First-principles data

B3LYP-D4/C-PCM gives the fourth transition state in the aqueous cleavage of the B-N bond of B(NH2)2-NHB(NH2)2 (a cluster model of boron nitride) by H3PO4 (3 further explicit waters, etchant at 1 mol/L, associative path; at this point: B-N breaks) a B-N bond distance (bond to the leaving group) of 2.269 angstrom and an unsigned wavenumber of the imaginary mode of 219 cm-1.